PbSnO$_{2}$ [P4mm], 2D sheet, 5 layers by rev-vdW-DF2 -> average nearest-neighbor distance ⟨d$_{NN}$⟩ 2.270 Å, out-of-plane distance between the outermost atoms 22.45 Å, average spacing between adjacent layers 5.016 Å
Hf3ZrO8 [P2/m], neutral Zr-on-Hf antisite (site 2 of 2), 24-atom cell by DFT-PBE -> average outward displacement of the defect's nearest neighbors 0.009 Å, maximum host-atom displacement 0.011 Å
Bi$_{4}$TeSe [P$\bar{3}$m1], bromine replacing tellurium (Br$_{Te}$), 25% Br by DFT (r2SCAN) (remark: doubtful) -> D(E) averaged from about 0.4 eV below to about 0.4 eV above E$_{F}$ 0.386 states/eV per atom
(11$\bar{2}$0)-oriented TlAlPAs surface [P3m1], 6.2 Å film by WC -> valence band maximum below the vacuum level 5.17 eV
Si$_{2}$CGe [P$\bar{4}$m2], neutral silicon antisite on the germanium site (Si$_{Ge}$), under -1% of biaxial strain in the (001) plane (on the ordered crystal's own axes), 32-atom cell by DFT (LDA) -> D(E) averaged from about 0.4 eV below to about 0.4 eV above E$_{F}$ 0.140 states/eV per atom
YMnAl, (100) film, about 10 Å thick (on the ordered crystal's own axes), with As for the outermost Al by DFT (r2SCAN) (remark: doubtful) -> E$_{vac}$ − E$_{F}$ 3.26 eV
ZrTiSe$_{2}$Te$_{2}$ [Pm], 2D sheet, 1 layer by PBE+D3(BJ) -> cleaving energy 0.53 J m-2
In$_{2}$Ga$_{4}$AlSb$_{7}$ [R3m] by DFT-PBE -> heat of formation -0.13 eV per atom
ZrSiC$_{2}$ [P3m1], neutral silicon antisite on the zirconium site (Si$_{Zr}$) (site 3 of 3), 36-atom cell, from the pure elements by MACE-MPA-0 (machine-learned potential) -> energy of formation -0.65 eV
ZnSe, (11-20) film, about 8 Å thick, with S for the outermost Se by DFT (LDA) -> electron affinity χ 4.03 eV
9R-ZnS [R3m], (11-20) surface, 3.8 Å film by DFT-PBEsol -> electron affinity χ 3.15 eV [lab value: ZnS (phase not stated): electron affinity 3.9 eV (300 K)]
(100)-oriented TaMo surface [Cmmm], 11.2 Å film by DFT-PBEsol -> E$_{vac}$ − E$_{F}$ 4.00 eV